DFT results

| Crystal | Case | Theory | Remark | Substrate work function before coating [eV] |
|---|---|---|---|---|
| bare Ir(111) surface | ordered monolayer of the carboxylic acid C12H25NO2 (R-COOH → RCOO* + ½ H2, R = 11-aminoundecyl), 5.24 molecules per nm², 1 per cell | optB88-vdW on rev-vdW-DF2 geometries | not checked against measurements; noisy by about 0.05 eV | 5.77 |
| bare Au(111) surface | ordered monolayer of the thiol C11H22S (R-SH → RS* + ½ H2, R = undec-10-enyl), 4.58 molecules per nm², 1 per cell | r2SCAN+rVV10 on rev-vdW-DF2 geometries | not checked against measurements; without the herringbone reconstruction | 5.25 |
| bare Al(111) surface | ordered monolayer of the thiol C8H18S (R-SH → RS* + ½ H2, R = octyl), 4.84 molecules per nm², 1 per cell | rev-vdW-DF2 | not checked against measurements | 4.30 |
| bare Cu(110) surface | ordered monolayer of the carboxylic acid C13H26O2 (R-COOH → RCOO* + ½ H2, R = dodecyl), 4.46 molecules per nm², 2 per cell | BEEF-vdW on rev-vdW-DF2 geometries | not checked against measurements | 4.66 |
| unmodified RuAl (110) surface | ordered monolayer of the thiol C6H5F9S (R-SH → RS* + ½ H2, R = 1H,1H,2H,2H-perfluorohexyl), 2.28 molecules per nm², 2 per cell | optB88-vdW on rev-vdW-DF2 geometries | not checked against measurements; r2SCAN+rVV10's magnetism here may be an artefact; noisy by about 0.05 eV | 4.93 |
| bare (0001) surface of θ-TaN ending in an Ta layer | ordered monolayer of the thiol C8H18S (R-SH → RS* + ½ H2, R = octyl), 4.48 molecules per nm², 1 per cell | optB88-vdW on rev-vdW-DF2 geometries | not checked against measurements; noisy by about 0.05 eV | 5.27 |